DFT results

MnPt2Au (space group P4/mmm) was studied in DFT (r2SCAN), where its local magnetic moment on Mn equals 4.18 μ_B, its local magnetic moment on Pt equals 0.14 μ_B and its local magnetic moment on Au equals 0.06 μ_B.

monoclinic UAcSr2O6 (space group #14) was studied in r2SCAN+U, where its local magnetic moment on U equals 0.90 μ_B.

Within DFT (r2SCAN), rhombohedral Co9NbTa2 (space group #166) is found to have a local magnetic moment on Ta of -0.27 μ_B and a local magnetic moment on Nb of -0.35 μ_B.

Within DFT (r2SCAN), TaFe4In (space group F-43m) is found to have a local magnetic moment on Ta of -0.88 μ_B, a local magnetic moment on Fe of 2.45 μ_B and a local magnetic moment on In of -0.07 μ_B.

Within DFT (r2SCAN), tetragonal Mn2LaC2 (space group #139) is found to have a local magnetic moment on La of -0.16 μ_B, a local magnetic moment on Mn of 1.71 μ_B and a local magnetic moment on C of -0.14 μ_B.

tetragonal ordered Zr0.5Ti0.5Fe (space group #123) was studied in DFT (r2SCAN), where its local magnetic moment on Zr equals -0.56 μ_B, its local magnetic moment on Ti equals -0.99 μ_B and its local magnetic moment on Fe equals 2.05 μ_B.

Ag6TcF12 (space group R-3) was studied in DFT (r2SCAN), where its local magnetic moment on Ag equals -0.20 μ_B and its local magnetic moment on Tc equals 1.66 μ_B.

Within r2SCAN+rVV10, C16H8Cl2CuN2O4 (space group P21) is found to have a local magnetic moment on Cu of 0.65 μ_B.